Relaxed structures from a DFT study of the reaction O-H* + AlMeCl2 → O-AlCl2* + CH4 (first ligand exchange) on hydroxylated α-Al2O3(0001), with 15.3 bridging OH per nm²

They can include metastable forms, forms that only their symmetry keeps from distorting, and reference structures, such as a clean host or a free molecule. Many lattices were held, and may come from another functional. Learned potentials proposed many of the starting structures, and made any amorphous part.

A slab (50 Al, 1 C, 2 Cl, 24 H and 84 O atoms), relaxed in r2SCAN+rVV10 with the first 35 atoms held:
161
Lattice="12.5758 0 0 -6.2879 10.891 0 0 0 22.5" pbc="T T F"
Al 0.001 0 6
Al 8.085 1.556 6
Al 3.594 3.112 6
Al -0.897 4.668 6
Al 7.187 6.224 6
Al 2.696 7.78 6
Al -1.796 9.335 6
O 11.002 0.59 6.137
O 1.299 1.069 6.137
O 3.871 1.453 6.137
O 6.511 2.146 6.137
O 9.383 2.625 6.137
O -0.621 3.009 6.137
O 2.019 3.702 6.137
O 4.892 4.181 6.137
O 7.464 4.565 6.137
O -2.472 5.258 6.137
O 0.401 5.737 6.137
O 2.972 6.121 6.137
O 5.612 6.814 6.137
O -4.091 7.293 6.137
O -1.519 7.677 6.137
O 1.121 8.369 6.137
O 3.994 8.848 6.137
O 6.565 9.233 6.137
O -3.37 9.925 6.137
O -0.498 10.404 6.137
O 2.074 10.789 6.137
Al 5.391 1.038 7.002
Al 0.899 2.594 7.002
Al 8.984 4.149 7.002
Al 4.492 5.705 7.002
Al 0.001 7.261 7.002
Al -4.491 8.817 7.002
Al 3.594 10.373 7.002
Al 2.694 0.517 7.279
Al 10.778 2.073 7.28
Al 6.291 3.63 7.279
Al 1.797 5.188 7.274
Al -2.696 6.742 7.279
Al 5.393 8.299 7.278
Al 0.899 9.857 7.279
O 4.277 0.069 8.284
O 6.785 0.559 8.281
O 9.598 0.933 8.279
O -0.216 1.625 8.283
O 2.294 2.115 8.276
O 5.108 2.488 8.28
O 7.87 3.174 8.283
O 10.383 3.664 8.281
O 0.611 4.047 8.282
O 3.38 4.733 8.273
O 5.891 5.222 8.274
O 8.703 5.593 8.278
O -1.115 6.292 8.279
O 1.396 6.786 8.275
O 4.211 7.155 8.265
O 6.975 7.845 8.273
O -3.091 8.338 8.275
O -0.286 8.714 8.282
O 2.475 9.405 8.275
O 4.993 9.898 8.274
O -4.773 10.268 8.276
Al 3.598 3.11 9.136
Al 2.702 7.787 9.136
Al 8.085 1.553 9.16
Al -0.909 4.666 9.151
Al 7.193 6.221 9.151
Al -1.804 9.337 9.156
Al -6.284 10.888 9.156
Al 5.386 1.035 9.618
Al 0.891 2.58 9.6
Al 8.975 4.141 9.62
Al 4.513 5.708 9.594
Al -0.013 7.282 9.597
Al -4.493 8.813 9.608
Al 3.597 10.381 9.611
O 2.2 3.613 10.438
O 2.977 6.351 10.42
O 5.813 6.702 10.435
O 8.302 7.175 10.45
O 3.816 8.74 10.436
O 8.36 0.123 10.459
O 11.189 0.482 10.471
O 1.104 0.957 10.463
O 3.855 1.68 10.463
O 6.686 2.031 10.478
O 9.202 2.518 10.479
O -0.594 3.235 10.498
O 4.69 4.078 10.473
O 7.452 4.778 10.466
O -2.276 5.13 10.464
O 0.206 5.652 10.459
O -1.525 7.898 10.469
O 1.306 8.246 10.477
O 6.567 9.452 10.457
O -3.186 9.814 10.461
O -0.68 10.288 10.477
Al 1.804 5.231 11.241
Al 2.682 0.514 11.407
Al 10.787 2.069 11.422
Al 6.283 3.624 11.425
Al -2.716 6.722 11.381
Al 5.412 8.281 11.397
Al 0.916 9.853 11.384
Al 8.059 1.576 11.734
Al 3.574 3.126 11.693
Al -0.89 4.69 11.734
Al 7.156 6.23 11.721
Al 2.746 7.817 11.704
Al -1.821 9.351 11.722
Al 6.253 10.869 11.726
O 2.353 2.068 12.528
O 8.69 5.741 12.55
O 4.256 7.313 12.484
O 6.931 0.42 12.603
O 9.595 1.108 12.575
O 5.071 2.672 12.586
O 7.64 3.088 12.633
H 1.061 3.425 12.602
O -1.975 3.553 12.63
O 0.735 4.346 12.624
O 3.141 4.704 12.616
O 5.99 5.123 12.568
H 3.939 5.28 12.643
O -1.374 6.185 12.61
O 6.783 7.756 12.605
O -2.959 8.219 12.581
H 7.543 8.362 12.638
O -0.273 8.814 12.608
O 2.269 9.308 12.601
O 5.116 9.748 12.577
O -4.77 10.453 12.573
O -2.233 10.875 12.615
H 4.786 0.622 12.679
O -0.469 1.457 12.674
H 8.366 3.733 12.679
O 1.668 6.642 12.651
H 3.025 9.917 12.675
H -0.812 6.947 12.785
H 0.876 7.17 12.836
H 0.351 1.915 12.884
H 7.301 0.173 13.457
H 9.779 1.306 13.494
H 2.488 2.059 13.5
H 5.182 2.874 13.518
H -1.652 3.329 13.508
H 6.151 4.976 13.504
H 8.88 5.932 13.469
H 4.331 7.218 13.451
H -2.721 8.003 13.486
H -0.156 9.176 13.492
H 5.376 9.459 13.456
H -4.591 10.66 13.492
Al 1.904 5.245 14.159
H 0.194 7.043 15.036
H -0.534 5.436 15.086
Cl 2.104 3.207 15.196
C 0.408 5.979 15.223
Cl 3.696 6.207 15.182
H 0.67 5.909 16.284

A slab (50 Al, 1 C, 2 Cl, 24 H and 84 O atoms), relaxed in r2SCAN+rVV10 with the first 35 atoms held:
161
Lattice="12.5758 0 0 -6.2879 10.891 0 0 0 22.5" pbc="T T F"
Al 0.001 0 6
Al 8.085 1.556 6
Al 3.594 3.112 6
Al -0.897 4.668 6
Al 7.187 6.224 6
Al 2.696 7.78 6
Al -1.796 9.335 6
O 11.002 0.59 6.137
O 1.299 1.069 6.137
O 3.871 1.453 6.137
O 6.511 2.146 6.137
O 9.383 2.625 6.137
O -0.621 3.009 6.137
O 2.019 3.702 6.137
O 4.892 4.181 6.137
O 7.464 4.565 6.137
O -2.472 5.258 6.137
O 0.401 5.737 6.137
O 2.972 6.121 6.137
O 5.612 6.814 6.137
O -4.091 7.293 6.137
O -1.519 7.677 6.137
O 1.121 8.369 6.137
O 3.994 8.848 6.137
O 6.565 9.233 6.137
O -3.37 9.925 6.137
O -0.498 10.404 6.137
O 2.074 10.789 6.137
Al 5.391 1.038 7.002
Al 0.899 2.594 7.002
Al 8.984 4.149 7.002
Al 4.492 5.705 7.002
Al 0.001 7.261 7.002
Al -4.491 8.817 7.002
Al 3.594 10.373 7.002
Al 2.694 0.516 7.28
Al 10.778 2.072 7.28
Al 6.293 3.629 7.279
Al 1.797 5.191 7.273
Al -2.696 6.744 7.276
Al 5.39 8.298 7.28
Al 0.9 9.856 7.279
O 4.272 0.073 8.283
O 6.786 0.56 8.278
O 9.601 0.932 8.28
O -0.214 1.621 8.283
O 2.295 2.116 8.284
O 5.108 2.489 8.284
O 7.872 3.174 8.283
O 10.384 3.664 8.278
O 0.616 4.041 8.282
O 3.381 4.728 8.275
O 5.892 5.219 8.278
O 8.703 5.594 8.278
O -1.121 6.293 8.266
O 1.398 6.786 8.271
O 4.213 7.153 8.269
O 6.974 7.843 8.276
O -3.096 8.341 8.273
O -0.289 8.716 8.275
O 2.477 9.404 8.275
O 4.99 9.894 8.276
O -4.777 10.269 8.279
Al 3.6 3.111 9.14
Al -0.91 4.672 9.138
Al 8.09 1.549 9.159
Al 7.197 6.22 9.152
Al 2.703 7.79 9.159
Al -1.805 9.338 9.155
Al 6.284 10.883 9.155
Al 5.393 1.034 9.613
Al 0.891 2.581 9.6
Al 8.982 4.139 9.617
Al 4.515 5.708 9.594
Al -0.017 7.292 9.589
Al -4.497 8.808 9.61
Al 3.59 10.366 9.619
O 0.182 5.639 10.406
O 2.985 6.333 10.412
O 5.814 6.693 10.447
O -1.532 7.903 10.45
O 8.358 0.12 10.462
O 11.189 0.476 10.473
O 1.107 0.962 10.475
O 3.855 1.681 10.47
O 6.696 2.034 10.467
O 9.207 2.517 10.479
O -0.599 3.224 10.489
O 2.215 3.611 10.469
O 4.698 4.08 10.487
O 7.464 4.781 10.465
O -2.28 5.13 10.466
O 8.309 7.178 10.461
O 1.305 8.244 10.46
O 3.797 8.73 10.456
O 6.555 9.445 10.457
O -3.19 9.81 10.462
O -0.69 10.297 10.465
Al 1.764 5.266 11.191
Al 2.682 0.503 11.379
Al 10.791 2.065 11.423
Al 6.304 3.622 11.399
Al -2.68 6.733 11.39
Al 5.374 8.269 11.397
Al 0.905 9.844 11.395
Al 8.067 1.568 11.734
Al 3.597 3.116 11.704
Al -0.891 4.68 11.715
Al 7.174 6.237 11.719
Al -1.817 9.358 11.728
Al 6.245 10.854 11.724
Al 2.647 7.759 11.773
O 0.769 4.309 12.544
O 4.228 7.297 12.502
O -0.274 8.875 12.541
O -4.766 10.441 12.549
O 4.041 0.004 12.614
O 6.931 0.44 12.599
O 9.605 1.109 12.572
O 2.375 2.064 12.602
O 5.112 2.639 12.567
O 7.659 3.095 12.628
H 1.068 3.384 12.571
O -1.958 3.551 12.636
O 6.023 5.11 12.595
O 8.72 5.755 12.562
O -1.278 6.204 12.593
O 1.6 6.55 12.587
H -0.534 6.834 12.614
O 6.771 7.751 12.613
O -2.93 8.213 12.611
H 7.526 8.361 12.637
O 2.254 9.302 12.625
O 5.111 9.739 12.588
H 4.805 0.607 12.655
O -0.461 1.443 12.68
H 8.4 3.725 12.666
H 3.033 9.885 12.667
O 3.252 4.603 12.77
H 4.055 5.177 12.759
H 0.361 1.891 12.896
H 7.269 0.152 13.452
H 9.786 1.3 13.493
H 2.689 1.813 13.478
H 5.292 2.858 13.483
H -1.615 3.344 13.512
H 6.341 4.886 13.475
H 8.874 5.994 13.478
H 4.316 7.295 13.465
H -2.549 7.947 13.454
H -0.069 8.973 13.473
H 5.39 9.449 13.46
H -4.56 10.527 13.48
Al 1.942 5.38 13.866
H -0.541 7.188 15.158
H 0.884 8.258 15.173
Cl 3.324 6.42 15.256
Cl 0.864 4.274 15.398
H -0.748 8.93 15.528
C -0.089 8.063 15.629
H 0.066 7.856 16.688

A slab (50 Al, 1 C, 2 Cl, 24 H and 84 O atoms), relaxed in r2SCAN+rVV10 with the first 35 atoms held:
161
Lattice="12.5758 0 0 -6.2879 10.891 0 0 0 22.5" pbc="T T F"
Al 0.001 0 6
Al 8.085 1.556 6
Al 3.594 3.112 6
Al -0.897 4.668 6
Al 7.187 6.224 6
Al 2.696 7.78 6
Al -1.796 9.335 6
O 11.002 0.59 6.137
O 1.299 1.069 6.137
O 3.871 1.453 6.137
O 6.511 2.146 6.137
O 9.383 2.625 6.137
O -0.621 3.009 6.137
O 2.019 3.702 6.137
O 4.892 4.181 6.137
O 7.464 4.565 6.137
O -2.472 5.258 6.137
O 0.401 5.737 6.137
O 2.972 6.121 6.137
O 5.612 6.814 6.137
O -4.091 7.293 6.137
O -1.519 7.677 6.137
O 1.121 8.369 6.137
O 3.994 8.848 6.137
O 6.565 9.233 6.137
O -3.37 9.925 6.137
O -0.498 10.404 6.137
O 2.074 10.789 6.137
Al 5.391 1.038 7.002
Al 0.899 2.594 7.002
Al 8.984 4.149 7.002
Al 4.492 5.705 7.002
Al 0.001 7.261 7.002
Al -4.491 8.817 7.002
Al 3.594 10.373 7.002
Al 2.695 0.516 7.28
Al 10.779 2.073 7.28
Al 6.292 3.63 7.279
Al 1.796 5.188 7.273
Al -2.695 6.744 7.279
Al 5.393 8.299 7.279
Al 0.898 9.857 7.279
O 4.274 0.071 8.282
O 6.786 0.562 8.279
O 9.599 0.933 8.28
O -0.216 1.62 8.282
O 2.294 2.113 8.276
O 5.107 2.49 8.28
O 7.872 3.176 8.283
O 10.385 3.665 8.28
O 0.612 4.04 8.275
O 3.379 4.734 8.275
O 5.892 5.223 8.277
O 8.705 5.595 8.279
O -1.117 6.293 8.272
O 1.398 6.786 8.272
O 4.211 7.155 8.27
O 6.975 7.842 8.278
O -3.094 8.34 8.275
O -0.286 8.715 8.278
O 2.477 9.406 8.276
O 4.991 9.894 8.276
O -4.775 10.265 8.276
Al 3.597 3.109 9.137
Al -0.903 4.67 9.138
Al 2.698 7.788 9.139
Al 8.086 1.554 9.159
Al 7.197 6.22 9.154
Al -1.803 9.339 9.159
Al 6.29 10.881 9.155
Al 5.386 1.039 9.618
Al 0.892 2.571 9.597
Al 8.984 4.144 9.619
Al 4.51 5.71 9.592
Al -0.017 7.283 9.598
Al -4.488 8.81 9.614
Al 3.59 10.376 9.613
O 2.198 3.608 10.438
O 0.209 5.629 10.422
O 2.976 6.355 10.426
O 3.807 8.736 10.45
O 8.358 0.127 10.46
O 11.187 0.471 10.47
O 1.105 0.951 10.465
O 3.854 1.687 10.465
O 6.689 2.041 10.473
O 9.207 2.519 10.478
O -0.596 3.219 10.493
O 4.691 4.084 10.474
O 7.462 4.784 10.466
O -2.273 5.134 10.465
O 5.808 6.696 10.451
O 8.311 7.177 10.468
O -1.528 7.905 10.457
O 1.304 8.255 10.466
O 6.562 9.441 10.46
O -3.187 9.813 10.467
O -0.685 10.298 10.466
Al 1.796 5.225 11.225
Al 2.685 0.513 11.405
Al 10.788 2.053 11.422
Al 6.287 3.63 11.413
Al -2.679 6.735 11.409
Al 5.392 8.271 11.395
Al 0.903 9.867 11.398
Al 8.064 1.584 11.732
Al 3.573 3.137 11.696
Al -0.894 4.655 11.707
Al 7.174 6.235 11.72
Al 2.692 7.817 11.714
Al -1.808 9.354 11.731
Al 6.254 10.856 11.722
O 2.352 2.075 12.54
O -1.259 6.199 12.518
O 4.21 7.286 12.513
O 6.926 0.457 12.596
O 9.597 1.1 12.574
O 5.074 2.685 12.582
O 7.65 3.101 12.631
O -1.973 3.533 12.633
O 0.725 4.344 12.633
O 3.131 4.721 12.603
O 6.018 5.122 12.59
H 3.908 5.323 12.627
O 8.706 5.759 12.581
O 1.552 6.638 12.6
H 0.646 7.016 12.622
O 6.765 7.75 12.617
O -2.932 8.216 12.611
O -0.254 8.88 12.565
O 2.269 9.319 12.612
O 5.114 9.735 12.585
O -4.77 10.444 12.573
O -2.24 10.886 12.613
H 4.789 0.62 12.678
O -0.463 1.442 12.672
H 1.066 3.429 12.657
H 8.386 3.736 12.676
H 7.511 8.374 12.653
H 3.028 9.927 12.667
H 0.363 1.899 12.86
H 7.25 0.2 13.464
H 9.775 1.312 13.492
H 2.492 2.054 13.507
H 5.194 2.874 13.515
H -1.634 3.315 13.507
H 6.319 4.88 13.47
H 8.816 6.013 13.499
H -1.151 6.231 13.491
H 4.317 7.363 13.466
H -2.624 8.033 13.503
H -0.097 9.057 13.495
H 5.413 9.472 13.46
H -4.585 10.652 13.491
Al 1.846 5.312 14.11
H 4.232 6.026 14.986
H 3.103 7.41 15.043
Cl 1.991 3.296 15.198
Cl -0.05 6.047 15.19
C 3.187 6.32 15.167
H 3.007 6.129 16.23

A slab (50 Al, 1 C, 2 Cl, 24 H and 84 O atoms), relaxed in r2SCAN+rVV10 with the first 35 atoms held:
161
Lattice="12.5758 0 0 -6.2879 10.891 0 0 0 22.5" pbc="T T F"
Al 0.001 0 6
Al 8.085 1.556 6
Al 3.594 3.112 6
Al -0.897 4.668 6
Al 7.187 6.224 6
Al 2.696 7.78 6
Al -1.796 9.335 6
O 11.002 0.59 6.137
O 1.299 1.069 6.137
O 3.871 1.453 6.137
O 6.511 2.146 6.137
O 9.383 2.625 6.137
O -0.621 3.009 6.137
O 2.019 3.702 6.137
O 4.892 4.181 6.137
O 7.464 4.565 6.137
O -2.472 5.258 6.137
O 0.401 5.737 6.137
O 2.972 6.121 6.137
O 5.612 6.814 6.137
O -4.091 7.293 6.137
O -1.519 7.677 6.137
O 1.121 8.369 6.137
O 3.994 8.848 6.137
O 6.565 9.233 6.137
O -3.37 9.925 6.137
O -0.498 10.404 6.137
O 2.074 10.789 6.137
Al 5.391 1.038 7.002
Al 0.899 2.594 7.002
Al 8.984 4.149 7.002
Al 4.492 5.705 7.002
Al 0.001 7.261 7.002
Al -4.491 8.817 7.002
Al 3.594 10.373 7.002
Al 2.695 0.517 7.28
Al 10.778 2.074 7.28
Al 6.291 3.63 7.279
Al 1.796 5.188 7.274
Al -2.696 6.742 7.279
Al 5.393 8.299 7.278
Al 0.899 9.857 7.279
O 4.277 0.069 8.284
O 6.785 0.559 8.281
O 9.598 0.932 8.279
O -0.215 1.625 8.282
O 2.294 2.116 8.275
O 5.108 2.487 8.279
O 7.87 3.174 8.282
O 10.383 3.664 8.281
O 0.611 4.047 8.282
O 3.379 4.733 8.273
O 5.891 5.221 8.274
O 8.702 5.593 8.278
O -1.115 6.292 8.28
O 1.395 6.786 8.276
O 4.211 7.155 8.265
O 6.975 7.845 8.272
O -3.091 8.338 8.275
O -0.286 8.714 8.282
O 2.475 9.405 8.275
O 4.993 9.898 8.274
O -4.773 10.268 8.275
Al 3.598 3.11 9.135
Al 2.702 7.787 9.135
Al 8.085 1.553 9.159
Al -0.909 4.666 9.152
Al 7.192 6.22 9.151
Al -1.804 9.336 9.156
Al -6.284 10.888 9.155
Al 5.387 1.035 9.618
Al 0.891 2.58 9.6
Al 8.975 4.141 9.621
Al 4.512 5.707 9.594
Al -0.013 7.282 9.598
Al -4.492 8.812 9.608
Al 3.597 10.381 9.61
O 2.2 3.613 10.439
O 2.976 6.35 10.42
O 5.813 6.703 10.432
O 8.303 7.175 10.45
O 3.816 8.74 10.436
O 8.36 0.123 10.458
O 11.189 0.481 10.469
O 1.104 0.956 10.462
O 3.855 1.68 10.462
O 6.686 2.032 10.477
O 9.203 2.517 10.477
O -0.594 3.236 10.497
O 4.69 4.077 10.472
O 7.451 4.778 10.465
O -2.276 5.131 10.465
O 0.206 5.653 10.461
O -1.525 7.898 10.471
O 1.307 8.247 10.478
O 6.566 9.452 10.455
O -3.186 9.813 10.46
O -0.68 10.288 10.477
Al 1.803 5.231 11.243
Al 2.682 0.513 11.405
Al 10.788 2.069 11.421
Al 6.283 3.623 11.426
Al -2.716 6.722 11.384
Al 5.412 8.282 11.395
Al 0.916 9.853 11.385
Al 8.06 1.576 11.733
Al 3.573 3.124 11.691
Al -0.89 4.691 11.736
Al 7.154 6.23 11.719
Al 2.747 7.819 11.703
Al -1.82 9.351 11.722
Al 6.253 10.868 11.725
O 2.352 2.066 12.528
O 8.688 5.74 12.549
O 4.257 7.315 12.481
O 6.93 0.422 12.602
O 9.597 1.107 12.573
O 5.07 2.671 12.586
O 7.64 3.087 12.632
H 1.057 3.43 12.619
O -1.977 3.551 12.628
O 0.734 4.352 12.63
O 3.144 4.704 12.615
O 5.988 5.123 12.565
H 3.945 5.277 12.636
O -1.376 6.184 12.614
O 6.783 7.757 12.603
O -2.959 8.219 12.582
H 7.543 8.363 12.637
O -0.272 8.815 12.61
O 2.269 9.309 12.602
O 5.116 9.749 12.576
O -4.77 10.45 12.57
O -2.233 10.875 12.614
H 4.785 0.623 12.68
O -0.465 1.458 12.671
H 8.366 3.733 12.682
O 1.675 6.643 12.654
H 3.024 9.92 12.677
H -0.813 6.943 12.797
H 0.882 7.167 12.845
H 0.361 1.911 12.869
H 4.338 7.214 13.448
H 7.293 0.183 13.46
H 9.78 1.305 13.493
H 2.491 2.054 13.499
H 5.181 2.874 13.518
H -1.653 3.328 13.505
H 6.132 4.989 13.506
H 8.871 5.93 13.47
H -2.724 8.005 13.488
H -0.154 9.179 13.494
H 5.377 9.459 13.455
H -4.588 10.654 13.49
Al 1.928 5.25 14.164
H -0.505 5.516 15.093
H 0.298 7.089 15.082
Cl 2.118 3.208 15.195
C 0.46 6.012 15.246
Cl 3.746 6.187 15.172
H 0.713 5.907 16.306

A slab (50 Al, 1 C, 2 Cl, 24 H and 84 O atoms), relaxed in r2SCAN+rVV10 with the first 35 atoms held:
161
Lattice="12.5758 0 0 -6.2879 10.891 0 0 0 22.5" pbc="T T F"
Al 0.001 0 6
Al 8.085 1.556 6
Al 3.594 3.112 6
Al -0.897 4.668 6
Al 7.187 6.224 6
Al 2.696 7.78 6
Al -1.796 9.335 6
O 11.002 0.59 6.137
O 1.299 1.069 6.137
O 3.871 1.453 6.137
O 6.511 2.146 6.137
O 9.383 2.625 6.137
O -0.621 3.009 6.137
O 2.019 3.702 6.137
O 4.892 4.181 6.137
O 7.464 4.565 6.137
O -2.472 5.258 6.137
O 0.401 5.737 6.137
O 2.972 6.121 6.137
O 5.612 6.814 6.137
O -4.091 7.293 6.137
O -1.519 7.677 6.137
O 1.121 8.369 6.137
O 3.994 8.848 6.137
O 6.565 9.233 6.137
O -3.37 9.925 6.137
O -0.498 10.404 6.137
O 2.074 10.789 6.137
Al 5.391 1.038 7.002
Al 0.899 2.594 7.002
Al 8.984 4.149 7.002
Al 4.492 5.705 7.002
Al 0.001 7.261 7.002
Al -4.491 8.817 7.002
Al 3.594 10.373 7.002
Al 2.695 0.518 7.28
Al 10.78 2.073 7.279
Al 6.291 3.631 7.278
Al 1.797 5.187 7.277
Al -2.696 6.743 7.277
Al 5.391 8.299 7.28
Al 0.9 9.855 7.277
O 4.277 0.068 8.277
O 6.789 0.557 8.273
O 9.6 0.93 8.276
O -0.213 1.623 8.28
O 2.295 2.123 8.285
O 5.11 2.49 8.279
O 7.871 3.176 8.276
O 10.381 3.67 8.272
O 0.621 4.045 8.284
O 3.377 4.731 8.283
O 5.886 5.222 8.279
O 8.698 5.598 8.275
O -1.117 6.291 8.271
O 1.399 6.782 8.276
O 4.204 7.15 8.28
O 6.971 7.846 8.276
O -3.094 8.339 8.274
O -0.284 8.711 8.276
O 2.479 9.401 8.276
O 4.992 9.893 8.277
O -4.774 10.269 8.277
Al 8.089 1.551 9.15
Al 3.603 3.11 9.144
Al -0.905 4.667 9.14
Al 2.693 7.782 9.15
Al -1.8 9.336 9.149
Al 0.002 -0.001 9.155
Al 7.187 6.222 9.15
Al 5.396 1.032 9.607
Al 0.898 2.594 9.613
Al 8.976 4.145 9.607
Al 4.494 5.706 9.608
Al -0.01 7.276 9.596
Al -4.495 8.816 9.608
Al 3.595 10.369 9.61
O 3.859 1.672 10.443
O 0.191 5.638 10.435
O 8.364 0.115 10.459
O 11.191 0.477 10.463
O 1.116 0.969 10.468
O 6.707 2.03 10.45
O 9.204 2.515 10.459
O -0.622 3.235 10.455
O 2.219 3.61 10.507
O 4.693 4.08 10.492
O 7.459 4.785 10.459
O -2.293 5.141 10.459
O 2.963 6.314 10.473
O 5.804 6.701 10.451
O 8.3 7.183 10.456
O -1.523 7.899 10.457
O 1.311 8.25 10.458
O 3.807 8.729 10.455
O 6.566 9.459 10.46
O -3.186 9.811 10.459
O -0.68 10.293 10.459
Al 1.735 5.209 11.325
Al 2.694 0.507 11.392
Al 10.784 2.069 11.388
Al 6.312 3.62 11.395
Al -2.7 6.738 11.385
Al 5.399 8.296 11.394
Al 0.907 9.845 11.389
Al 12.555 0.016 11.73
Al 8.071 1.569 11.717
Al 3.604 3.082 11.705
Al -0.932 4.682 11.707
Al 7.165 6.241 11.717
Al 2.697 7.798 11.724
Al -1.817 9.348 11.714
O 5.153 2.625 12.507
O 0.644 4.234 12.529
O 4.236 7.321 12.522
O 6.939 0.438 12.597
H 4.826 0.59 12.637
O 9.611 1.098 12.562
O -0.419 1.544 12.623
O 2.467 2.008 12.618
H 0.341 2.151 12.648
O 7.672 3.092 12.615
O -2.036 3.554 12.607
O 6.019 5.112 12.584
O 8.704 5.761 12.558
O -1.319 6.206 12.611
O 1.571 6.64 12.556
H -0.59 6.851 12.616
O 6.769 7.762 12.613
O -2.947 8.219 12.593
O -0.277 8.868 12.567
O 2.267 9.306 12.622
O 5.133 9.779 12.592
O -4.763 10.442 12.566
O -2.218 10.869 12.609
H 8.423 3.711 12.655
H 4.11 5.201 12.671
H 7.525 8.374 12.65
H 3.027 9.915 12.667
O 3.33 4.608 12.848
H -1.66 3.276 13.447
H -2.59 7.953 13.445
H 7.298 0.184 13.452
H 9.774 1.338 13.475
H 2.848 1.731 13.463
H 5.309 2.663 13.455
H 0.726 4.494 13.451
H 6.302 4.885 13.475
H 8.859 5.994 13.474
H 1.661 6.515 13.503
H 4.426 7.324 13.466
H -0.131 9.158 13.469
H 5.444 9.482 13.452
H -4.593 10.675 13.48
Al 3.148 4.514 14.684
H 0.714 5.56 15.15
H 0.727 3.794 15.313
Cl 4 2.654 15.405
C 1.339 4.699 15.422
Cl 4.405 6.114 15.422
H 1.515 4.807 16.5

A slab (50 Al, 1 C, 2 Cl, 24 H and 84 O atoms), relaxed in r2SCAN+rVV10 with the first 35 atoms held:
161
Lattice="12.5758 0 0 -6.2879 10.891 0 0 0 22.5" pbc="T T F"
Al 0.001 0 6
Al 8.085 1.556 6
Al 3.594 3.112 6
Al -0.897 4.668 6
Al 7.187 6.224 6
Al 2.696 7.78 6
Al -1.796 9.335 6
O 11.002 0.59 6.137
O 1.299 1.069 6.137
O 3.871 1.453 6.137
O 6.511 2.146 6.137
O 9.383 2.625 6.137
O -0.621 3.009 6.137
O 2.019 3.702 6.137
O 4.892 4.181 6.137
O 7.464 4.565 6.137
O -2.472 5.258 6.137
O 0.401 5.737 6.137
O 2.972 6.121 6.137
O 5.612 6.814 6.137
O -4.091 7.293 6.137
O -1.519 7.677 6.137
O 1.121 8.369 6.137
O 3.994 8.848 6.137
O 6.565 9.233 6.137
O -3.37 9.925 6.137
O -0.498 10.404 6.137
O 2.074 10.788 6.137
Al 5.39 1.038 7.002
Al 0.899 2.594 7.002
Al 8.984 4.149 7.002
Al 4.492 5.705 7.002
Al 0.001 7.261 7.002
Al -4.49 8.817 7.002
Al 3.594 10.373 7.002
Al 2.695 0.518 7.281
Al 10.78 2.073 7.279
Al 6.291 3.63 7.278
Al 1.797 5.187 7.278
Al -2.695 6.743 7.277
Al 5.391 8.299 7.281
Al 0.899 9.855 7.277
O 4.277 0.069 8.278
O 6.788 0.558 8.273
O 9.601 0.929 8.276
O -0.213 1.623 8.278
O 2.295 2.123 8.286
O 5.11 2.492 8.28
O 7.871 3.176 8.276
O 10.38 3.669 8.271
O 0.621 4.044 8.283
O 3.378 4.732 8.285
O 5.886 5.223 8.28
O 8.699 5.598 8.274
O -1.117 6.292 8.27
O 1.4 6.781 8.276
O 4.205 7.15 8.283
O 6.97 7.845 8.278
O -3.094 8.34 8.275
O -0.284 8.712 8.275
O 2.481 9.401 8.276
O 4.992 9.892 8.278
O -4.774 10.269 8.277
Al 8.089 1.551 9.149
Al 3.601 3.11 9.148
Al -0.905 4.667 9.14
Al 0.003 0 9.154
Al 7.189 6.221 9.15
Al 2.692 7.783 9.151
Al -1.799 9.337 9.15
Al 5.393 1.034 9.609
Al 0.899 2.596 9.616
Al 8.979 4.143 9.606
Al 4.492 5.706 9.607
Al -0.01 7.275 9.596
Al -4.492 8.817 9.609
Al 3.595 10.369 9.61
O 3.861 1.677 10.447
O 0.187 5.635 10.428
O 8.364 0.113 10.459
O 11.192 0.474 10.463
O 1.117 0.969 10.468
O 6.707 2.029 10.451
O 9.203 2.513 10.459
O -0.626 3.233 10.451
O 2.221 3.615 10.505
O 4.696 4.085 10.495
O 7.463 4.785 10.455
O -2.294 5.141 10.456
O 2.966 6.316 10.482
O 5.802 6.697 10.46
O 8.299 7.183 10.457
O -1.524 7.902 10.455
O 1.312 8.254 10.453
O 3.809 8.73 10.459
O 6.568 9.458 10.461
O -3.186 9.814 10.461
O -0.681 10.294 10.46
Al 1.723 5.208 11.332
Al 2.697 0.514 11.399
Al 10.785 2.067 11.388
Al 6.314 3.619 11.389
Al -2.697 6.738 11.381
Al 5.402 8.295 11.386
Al 0.905 9.843 11.388
Al 12.557 0.017 11.727
Al 8.072 1.564 11.717
Al 3.603 3.096 11.714
Al -0.934 4.679 11.708
Al 7.172 6.239 11.718
Al 2.691 7.793 11.727
Al -1.818 9.351 11.715
O 5.153 2.629 12.512
O 0.636 4.228 12.523
O 1.565 6.639 12.541
O 4.237 7.304 12.536
O 6.942 0.433 12.599
H 4.825 0.594 12.643
O 9.612 1.091 12.56
O -0.422 1.542 12.62
O 2.464 2.017 12.612
O 7.678 3.089 12.616
O -2.041 3.551 12.605
H 8.439 3.696 12.646
O 6.05 5.1 12.598
H 4.06 5.283 12.606
O 8.711 5.761 12.555
O -1.323 6.207 12.603
H -0.595 6.853 12.612
O 6.769 7.759 12.618
O -2.949 8.22 12.592
O -0.276 8.867 12.565
O 2.272 9.304 12.626
O 5.139 9.771 12.597
O -4.765 10.446 12.571
O -2.217 10.871 12.612
H 0.333 2.156 12.653
H 7.526 8.371 12.654
H 3.025 9.921 12.663
O 3.338 4.642 12.839
H 7.309 0.171 13.448
H -1.663 3.284 13.448
H 6.415 4.798 13.436
H -2.591 7.953 13.444
H 5.491 9.49 13.447
H 9.78 1.335 13.472
H 2.812 1.78 13.481
H 5.302 2.668 13.461
H 0.719 4.468 13.458
H 8.885 5.987 13.47
H 1.491 6.509 13.491
H 4.416 7.46 13.465
H -0.131 9.145 13.471
H -4.596 10.695 13.482
Al 3.365 4.72 14.688
H 5.458 6.296 14.919
Cl 3.946 2.762 15.415
Cl 1.33 5.091 15.39
C 4.49 6.145 15.407
H 3.958 7.107 15.41
H 4.692 5.922 16.462
